formula	case	method	smallest of the three carbon vibration frequencies in the rigid-lattice approximation [cm-1]	C local vibrational mode (LVM) frequency, middle of three, host frozen [cm-1]	largest of the three carbon vibration frequencies in the rigid-lattice approximation [cm-1]
subsurface interstitial C under the Al-terminated γ-TiAl(110) surface	indices of the four-atom cell, 1.5 C atoms/nm², most stable site up to 2.15 Å deep	rev-vdW-DF2	588	595	626